According to r2SCAN, Mg₅In₆Al [Immm] has an interband ε2 (0.5 eV) of 94, an interband ε2 (0.75 eV) of 41, an interband ε2 (1 eV) of 43, an interband ε2 (1.25 eV) of 41, an interband ε2 (1.5 eV) of 32 and an interband ε2 (2 eV) of 23.